First-principles data

Q: What does r2SCAN molecular dynamics give for the recoil ejection of MoN from the surface of initially bare Mo(110), then modified (added N: 1.2 per nm²) (kick along the outward normal to the group MoN as a whole with ligands that it shared with its neighbours, which has 10 Mo-Mo and 3 N-Mo bonds to the surface and whose Mo lies 1.10 Å below the highest atom, 0.84 nm² cell at 0 K, one trajectory after a recoil of 9.319 eV, the departing fragment being the kicked atoms with any ligands that hung on them, less any that have broken away)?
A: The rise of the departing fragment (at 147.86 fs) is 3.52 Å, the rise of the departing fragment (at 201.01 fs) is 4.01 Å and the rise of the departing fragment (at 228.41 fs) is 4.75 Å.

Task: estimate the r2SCAN+rVV10 result for a C atom (bonded to 2 H, C and Si) of intact adsorbed Si(nPr)Cl3 on hydroxylated m-ZrO2(-111) slab with 4.5 bridge-bonded OH per nm² of surface (at a coverage of 0.75/nm²) (remark: partly dissociated, with a bond stretched by over 18%; at best metastable, as a reacted form is lower; a bond of the surface opens).
Answer: shortest bond length C-H 1.09 Å, longest bond length C-H 1.10 Å, bond length C-C 1.52 Å, bond length C-Si 1.91 Å and height above the adsorbate-free surface's top heavy atom 3.0 Å

Q: What does HSE06 on r2SCAN geometries give for an O atom (neighbours In at 2.08 Å (which has 4 O), In at 2.09 Å (4 O), In at 2.18 Å (6 O); 2.89 Å from the defect) at an O vacancy with one H 3.4 Å away (charge 0; as H on metal; the missing O was bonded to 2 In and 1 Ga; the metals nearest to the vacant site are In at 2.0 Å, In at 2.1 Å, In at 3.4 Å, In at 3.5 Å and In at 3.7 Å) in amorphous In-Ga mixed oxide with a molar In-to-Ga ratio of 3:1 (remark: a learned potential made the glass; this form is never the stable one in HSE06)?
A: The net s spin on the atom (in its PAW sphere) is 0.012 electrons and the net p spin on the atom (in its PAW sphere) is 0.132 electrons.

Q: What does DFT-r2SCAN give for mode I cleavage on (110) in BaSnO3 (barium tin oxide) (Pm-3m, no. 221) (Pm-3m perovskite, cleavage through an atomic plane with its atoms shared between the two fracture surfaces, O termination on both) (remark: this cut was chosen for its relaxed work, and a flat one may break fewer bonds)?
A: The rigid separation energy (at a rigid opening of 0.15 Å) is 0.122 J/m², the rigid separation energy (at a rigid opening of 0.3 Å) is 0.412 J/m², the rigid separation energy (at a rigid opening of 0.45 Å) is 0.781 J/m², the rigid separation energy (at a rigid opening of 0.53 Å) is 0.988 J/m², the rigid separation energy (at a rigid opening of 0.6 Å) is 1.170 J/m² and the rigid separation energy (at a rigid opening of 0.8 Å) is 1.670 J/m².

Q: What does r2SCAN on HSE06 geometries give for Al on Hf's site next to F on O's site in HfO2 (Pca21) (charge -1, spin 1/2, on the O site with 3 Hf at a mean 2.10 Å, about C1 symmetry, nucleus: Hf with 6 O at 2.05 to 2.38 Å and 1 F at 2.47 Å, with the most spin) (remark: this charge is never the stable one; the electron may be partly the host's own)?
A: The net spin on the atom (in its Voronoi cell) is 0.260 electrons.

Task: estimate the ωB97M-V//r2SCAN+rVV10 result for the etch step (*O)2SiF(OH) + HF(g) + NH3(g) → (*O)2SiF2 + H2O(g) + NH3(g) (HF replacing OH, with NH3 as the proton's relay) on amorphous SiO2 (4.1 OH/nm²) (site with one Si atom initially bonded to one F (1.59 Å) and three O (1.59, 1.61, 1.63 Å), 1.45 nm² surface cell) (remark: not checked against measurements; a proton is already shared or passed in the adsorbed state; one patch of a glass that a learned potential made; one site of one small amorphous model; the reference surface relaxed to a lower form; the surface is metastable, as it has a lower form).
Answer: co-adsorption energy of both molecules before reaction (negative if bound) -1.48 eV

Task: estimate the PBEsol ΔSCF on r2SCAN+rVV10 geometries result for a surface O atom (bonded to 2 Al, and to W of the adsorbate; level with the adsorbate-free surface's top heavy atom) beside the adsorbed product of the step O-H* + O-WCl4* → (O)2WCl3* + HCl (earlier: WCl5 binds at O-H and loses Cl as HCl) on hydroxylated α-Al2O3(0001) termination with 15.3 μ-OH/nm² (at a coverage of 0.73/nm²) (remark: its lab check passed, but had no case like this; the product may have lower forms).
Answer: core-level O 1s binding energy (from the vacuum level of the adsorbate-free surface, calibrated to one measured line) 534.40 eV and core-level O 1s binding-energy shift (relative to the substrate's own line) 0.06 eV

Q: What does r2SCAN+rVV10 on r2SCAN geometries give for an extra Rh atom in amorphous Sc2O3 (charge +3, Fermi level at mid-gap, mean over cells' lowest sites) (remark: not checked against measurements; a learned potential made the glass)?
A: The solution energy (against bulk Rh) is 2.81 eV and the solution energy (against a free Rh atom) is -2.98 eV.